Computed values

Calculations on Y2ReO5 [P4/n] with r2SCAN yield an average volume per atom of 12.7 Å3/atom.

Calculations on Y3CBi [Cmcm] with r2SCAN (remark: the magnetic order is undecided) yield a largest atom-resolved magnetic moment of 0.05 μB, a μ0M of 0.04 T and an absolute DOS spin polarization at EF of 19 %.